Computed values

Formula  Symmetry  System  Functional  Vacuum work function [eV]
orthorhombic In5La3(110) surface  Cmcm, no. 63  terminated by In over In and 2 La  r2SCAN  3.41
Sc2SbTe  P4/mmm  (110) surface, ending in Sc2SbTe over Sc2SbTe  r²SCAN+rVV10  3.59
tetragonal EuP2Pd2(101) surface  I4/mmm, no. 139  terminated by half a layer of Eu over Pd  r2SCAN  2.35
orthorhombic GePdU(101) surface  Pnma, no. 62  terminated by PdGe over U2PdGe  r2SCAN  3.95